| Formula | Space group | Case | Functional | Result | experiment |
|---|---|---|---|---|---|
| famatinite-type Cu₃AsSe₄ | - | - | r2SCAN+rVV10 | ρ_calc 5.72 g/cm^3; energy above the convex hull of competing phases -6 meV/atom; cohesion energy 3.46 eV atom⁻¹; total density of states (TDOS) at EF 0.23 per eV per atom | density = 5.61 g/cm³ |
| ScVO₃ | Ibca | temperature: 300 | r2SCAN+U | four-phonon contribution to the total scattering rate of heat-carrying phonons at room temperature (BTE, r2SCAN+U) 2.2 %; phonon mean free path at 50% cumulative lattice thermal conductivity at room temperature (BTE, r2SCAN+U) 86.4 nm | - |
| Ni₇PdSi₈ | P-1 | - | DFT-r2SCAN | formation energy from the elements -0.46 eV atom⁻¹ | - |
| ordered CdSn₀.₅Si₀.₅As₂ | I-4 | temperature: 300 | Boltzmann equation in the hybrid HSE06 | average κL at room temperature (HSE06, BTE) 6.89 W/(m·K); smallest principal value of the HSE06 BTE lattice thermal conductivity tensor at room temperature 6.56 W/(m·K); anisotropy factor κ_lat(max)/κ_lat(min) at room temperature from the BTE with the HSE06 hybrid functional 1.07; phonon ⟨Γ/ω⟩ at room temperature (HSE06, BTE) 1.09 % | - |